First-principles data

Calculations on TeCl3 (space group Cm) (at 6 GPa) with HSE06+D3 yield a longest Cl–X distance (X = first-shell neighbor) of 2.638 Å and a change in cell volume of -26.71 %.
Calculations on InAlCl<sub>6</sub> (space group C2) ((001) plane strained biaxially by +0.5%) with HSE06+D3 yield a longest Cl–X distance (X = first-shell neighbor) of 2.528 Å and a (001) out-of-plane strain of -0.124 %.
With r2SCAN, we obtain for HgTl<sub>2</sub>PbCl<sub>4</sub> (space group C2/m) ((100) plane strained biaxially by -1%) a longest Cl–X distance (X = first-shell neighbor) of 3.228 Å and a (100) out-of-plane strain of 1.675 %.
Calculations on Na2AgCl3 (space group Immm) (-2% biaxial strain in the (001) plane) with HSE06 yield a longest Cl–X distance (X = first-shell neighbor) of 2.827 Å and a (001) out-of-plane strain of 1.970 %.
With HSE06+D3, we obtain for SiBr2Cl (space group C2/m) (at 0.5 GPa) a longest Cl–X distance (X = first-shell neighbor) of 2.030 Å and a change in cell volume of -7.563 %.
Calculations on ClF (space group P21/c) (at 4.5 GPa) with HSE06+D3 yield a longest Cl–X distance (X = first-shell neighbor) of 1.626 Å and a change in cell volume of -25.18 %.
With r2SCAN, we obtain for Cs<sub>2</sub>HgClBr<sub>3</sub> (space group Immm) ((100) plane strained biaxially by -0.5%) a longest Cl–X distance (X = first-shell neighbor) of 2.772 Å and a (100) out-of-plane strain of 0.407 %.
Calculations on PdS<sub>2</sub>Cl<sub>6</sub> (space group P-1) (P = 2 GPa) with HSE06+D3 yield a longest Cl–X distance (X = first-shell neighbor) of 2.293 Å and a change in cell volume of -12.42 %.
With rVV10, we obtain for AsFCl2 (space group Cm) (at 4.5 GPa) a longest Cl–X distance (X = first-shell neighbor) of 2.273 Å and a change in cell volume of -18.03 %.
With HSE06+D3, we obtain for SnCl<sub>3</sub>Br (space group Pmn2<sub>1</sub>) (P = 3 GPa) a longest Cl–X distance (X = first-shell neighbor) of 2.285 Å and a change in cell volume of -24.92 %.